DFT results

At the PBE level, wurtzite LiCl shows a calculated energy band gap of 6.1 eV. When LiCl (NaCl structure, Fm-3m) is measured, the band gap is 9.5 eV (approximate value). At the GW (G0W0@PBE) level, macedonite (TiPbO3) (biaxial ε∥ = +2%, (110) plane) shows a calculated energy band gap of 3.6 eV.